First-principles data

bare monoclinic HfO2(001), surface Hf atom (bonded to 6 O; 0.8 Å below the adsorbate-free surface's top heavy atom) beside intact adsorbed SiH4, coverage 0.95 per nm² | PBEsol ΔSCF on r2SCAN+rVV10 geometries (remark: its lab check passed, but had no case like this; the surface is metastable, as it has a lower form; its calibration, in a metal, may not carry over; at best metastable, as a reacted form is lower; a bond of the surface opens; less sure for a transition metal in a compound) | EB(Hf 4f7/2) (adsorbate-free surface E_vac = 0, calibrated to one experimental line) 21.89 eV